First-principles data

Compound & System & Functional & Remark & Molecular adsorption energy (negative if bound) [eV] \\
\hline
a-SiO$_2$ slab with 4.1 surface OH per nm² & bis(ethylcyclopentadienyl)ruthenium adsorbed on a full inhibitor layer of HCOOH (bound by HCOOH + OH* → CHO2* + H2O; 4.1 per nm²), less one molecule per cell,, surface cell area 1.45 nm² & optB88-vdW//r²SCAN+rVV10 & not checked against measurements; one patch of a glass that a learned potential made; the slab has a lower form & -1.03 \\